crystal & symmetry & system & theory & remark & result \\
\hline
α-Al2O3 & R-3c & Cl on O's site next to Ga on Al's site, charge 0, spin 1/2, about C1 symmetry, nucleus: O with 3 Al at 1.81 to 1.93 Å, 2.42 Å from the atom with the most spin & DD-PBE0 on HSE06 geometries & this charge is never the stable one & isotropic part of the ¹⁷O hyperfine tensor -34.2 MHz; anisotropic part b of the ¹⁷O hyperfine interaction (A∥ = a$_{iso}$ + 2b) -4.84 MHz; C$_Q$(¹⁷O) 2.34 MHz; Voronoi atomic spin population ρ 0.036 electrons \\
m-hafnia & - & Sn-Sn pair (SnHf–SnHf), charge +1, spin 1/2, about C1 symmetry, nucleus: O with 1 Sn at 2.17 Å and 2 Hf at 2.18 to 2.24 Å, with the most spin & r2SCAN on HSE06 geometries & in a test radical the isotropic part was over 25% off the all-electron value & isotropic part of the ¹⁷O hyperfine tensor -73.1 MHz; anisotropic part b of the ¹⁷O hyperfine interaction (A∥ = a$_{iso}$ + 2b) -92.5 MHz \\